DFT results

Compound  Space group  Case  Functional  Remark  Result
GeSi2O6  C2  +3% biaxial strain in the (001) plane, other dimensions held  PET-OMat-S (machine-learned potential)  -  energy relative to the unstrained cell 6.931 meV/atom; mean in-plane stress, positive in tension 2.521 GPa
WMoO6  P21/m  +0.75% biaxial strain in the (001) plane  rev-vdW-DF2  -  energy relative to the unstrained cell 1.217 meV/atom; mean in-plane stress, positive in tension 2.142 GPa
C2 Si1 W1  Cm, no. 8  uniaxial strain ∥ [100]: +1%, transverse dimensions constant  r²SCAN  -  energy relative to the unstrained cell 1.499 meV/atom; uniaxial stress, positive in tension 4.185 GPa
β-cristobalite silica  I-42d, no. 122  under biaxial strain of +0.5% in the (001) plane  BKS (force field)  doubtful  energy relative to the unstrained cell 0.356 meV/atom; mean in-plane stress, positive in tension 0.672 GPa
ordered Mg0.5Zn0.5O  P3m1, no. 156  under biaxial strain of +2% in the (0001) plane  CHGNet 0.3.0 (machine-learned potential)  -  energy relative to the unstrained cell 4.215 meV/atom; mean in-plane stress, positive in tension 2.431 GPa
cotunnite (lead(II) chloride)  Pnma, no. 62  uniaxial strain ε = -1.6% along [100]  r²SCAN  -  energy relative to the unstrained cell 0.655 meV/atom; uniaxial stress, positive in tension -0.489 GPa
ordered PbS0.25Se0.375Te0.375  Pmm2, no. 25  uniaxial strain ∥ [001]: +2%, transverse dimensions constant  GFN1-xTB (tight binding)  -  energy relative to the unstrained cell 2.118 meV/atom; uniaxial stress, positive in tension 1.000 GPa
Ca1 Cl1 N1 Sr1  R3m, no. 160  under biaxial strain of +1.2% in the (0001) plane  PBEsol  -  energy relative to the unstrained cell 2.433 meV/atom; mean in-plane stress, positive in tension 1.560 GPa
Al1 I1 Li1 P1  P63mc, no. 186  under biaxial strain of -2% in the (0001) plane  PBEsol  -  energy relative to the unstrained cell 4.316 meV/atom; mean in-plane stress, positive in tension -1.369 GPa
ordered Ge0.5Si0.5O2  Cmmm, no. 65  +3% biaxial strain in (001), no Poisson relaxation  PBEsol  -  energy relative to the unstrained cell 22.23 meV/atom; mean in-plane stress, positive in tension 13.00 GPa
Al1 Co1 Cu1  F-43m, no. 216  under biaxial strain of +0.5% in the (111) plane  EAM (force field)  -  energy relative to the unstrained cell 0.042 meV/atom; mean in-plane stress, positive in tension 0.090 GPa
Al3 N7 Sc2 Y2  R-3m, no. 166  under biaxial strain of +2.4% in the (0001) plane  PBE  -  energy relative to the unstrained cell 16.98 meV/atom; mean in-plane stress, positive in tension 9.953 GPa